RhScSr<sub>3</sub>O<sub>6</sub> (R-3c, #167), substitutional iridium impurity at the rhodium site (Ir<sub>Rh</sub>), 1/4 substitution / RS-DDH / calculated largest gap near E<sub>F</sub> 4.430 eV / calculated ε(lowest unoccupied) − ε(highest occupied) 4.430 eV
InCuMg<sub>2</sub>Se<sub>4</sub> (Cm, #8), neutral vacant indium site (Va<sub>In</sub>), simulation box of 32 atoms / DFT-LDA / calculated ε(lowest unoccupied) − ε(highest occupied) 0.000 eV
SnSi<sub>11</sub> (Pm, #6), neutral vacant silicon site (Va<sub>Si</sub>) (site 8 of 11), simulation box of 24 atoms / GGA-PBEsol / average outward displacement of the defect's nearest neighbors -0.096 Å / largest host-atom relaxation distance 0.321 Å
HfZr2SiC4 (P3m1) / GGA-PBEsol / E<sub>f</sub> -0.09 eV atom⁻¹